First-principles data

At the SevenNet-0 (machine-learned potential) level, YSbO2F2 (space group P-4m2) shows a lowest Γ-point phonon frequency excluding acoustic modes (imaginary reported as negative) of -128.7 cm⁻¹.
At the DFT-r2SCAN level, MgTlBiCl6 (space group P312) shows a lowest Γ-point phonon frequency excluding acoustic modes (imaginary reported as negative) of 26.05 cm⁻¹.
At the PET-MAD-S 1.6 (machine-learned potential) level, AlInS<sub>2</sub> (space group C2/c, #15) shows a lowest Γ-point phonon frequency excluding acoustic modes (imaginary reported as negative) of 24.86 cm⁻¹.
According to PET-OMat-S (machine-learned potential), PbCd3SSe3 (space group Pmm2) has a lowest Γ-point phonon frequency excluding acoustic modes (imaginary reported as negative) of 11.02 cm⁻¹.
At the DFT-PBEsol level, Ga<sub>2</sub>PoS<sub>4</sub> (space group I4/m, #87) shows a lowest Γ-point phonon frequency excluding acoustic modes (imaginary reported as negative) of 92.33 cm⁻¹, an average electronic part of the relative permittivity of 7.904, a long-wavelength index of refraction (isotropic average) of 2.811 and a n<sub>e</sub> − n<sub>o</sub> of -0.366.
According to MACE-MPA-0 (machine-learned potential), Gd<sub>3</sub>OSc (space group Pm-3m, #221) (under biaxial strain of +2.4% in the (001) plane) (remark: not the ground state) has a lowest Γ-point phonon frequency excluding acoustic modes (imaginary reported as negative) of 81.39 cm⁻¹.
According to DFT-PBEsol, CdSeTe<sub>2</sub>Zn<sub>2</sub> (space group I-4m2, #119) has a lowest Γ-point phonon frequency excluding acoustic modes (imaginary reported as negative) of 39.20 cm⁻¹.
According to rev-vdW-DF2, ZnAs2Te (space group R3m) has a lowest Γ-point phonon frequency excluding acoustic modes (imaginary reported as negative) of 49.10 cm⁻¹.
At the DFT-PBEsol level, BiCdPSi (space group I2<sub>1</sub>2<sub>1</sub>2<sub>1</sub>, #24) (+2.4% [010] uniaxial strain) shows a lowest Γ-point phonon frequency excluding acoustic modes (imaginary reported as negative) of 31.44 cm⁻¹.
At the DFT-PBEsol level, Al3PSb2 (space group P3m1) shows a lowest Γ-point phonon frequency excluding acoustic modes (imaginary reported as negative) of 33.13 cm⁻¹.
According to DFT-PBEsol, CaGePt (space group Imm2, #44) (external pressure of 4.5 GPa) has a lowest Γ-point phonon frequency excluding acoustic modes (imaginary reported as negative) of 82.17 cm⁻¹.
At the DFT-r2SCAN level, RbCdAs (space group P4/nmm) shows a lowest Γ-point phonon frequency excluding acoustic modes (imaginary reported as negative) of 60.30 cm⁻¹, a direction-averaged lattice contribution to the thermal conductivity at 300 K of 1.899 W/(m K), an in-plane (⊥ c) lattice thermal conductivity at 300 K of 2.417 W/(m K), a c-axis lattice thermal conductivity at 300 K of 0.861 W/(m K) and a directionally averaged lattice thermal conductivity at 300 K without isotope scattering of 1.906 W/(m K).
At the DFT-r2SCAN level, B<sub>2</sub>BaC<sub>2</sub> (space group I4/mcm, #140) shows a lowest Γ-point phonon frequency excluding acoustic modes (imaginary reported as negative) of 81.66 cm⁻¹ and a c-axis lattice thermal conductivity at 300 K of 16.57 W/(m K).
According to r²SCAN+D3(BJ)-ATM, CO<sub>3</sub>Sr (space group R3m, #160) (uniaxially strained by +2% along [1-100], zero transverse strain) has a lowest Γ-point phonon frequency excluding acoustic modes (imaginary reported as negative) of 134.6 cm⁻¹, an average electronic part of the relative permittivity of 2.716 and a long-wavelength index of refraction (isotropic average) of 1.648. Measurements on unstrained CO3Sr (Pnma) find a refractive index of 1.61 (at 589 nm).
According to SevenNet-l3i5 (machine-learned potential), Hf2S (space group P63/mmc) (+2.4% uniaxial strain along [11-20]) has a lowest Γ-point phonon frequency excluding acoustic modes (imaginary reported as negative) of 46.60 cm⁻¹.
At the PET-OMAD-S (machine-learned potential) level, PdSb<sub>2</sub> (space group Pnnm, #58) (uniaxially strained by +2.4% along [010], zero transverse strain) shows a lowest Γ-point phonon frequency excluding acoustic modes (imaginary reported as negative) of 67.82 cm⁻¹.